Calculated properties

GGA-PBEsol run on α-cristobalite SiO2(101) with a single-silanol density of 4.9 nm⁻², band of the bend of OH bonded to Si (mixed with the motion of the slab's own bonds; Si-O stretch of OH bonded to Si; the lower in wavenumber of 2 such; 2 modes per cell) at the reacting site after the step O-H* + HfCl4 → O-HfCl3* + HCl, 1.6 nm² cell (remark: not checked against measurements; the product may have lower forms; less sure, as it couples to atoms that were held) finished: IIR per cell (E ⊥ surface) = 110 km/mol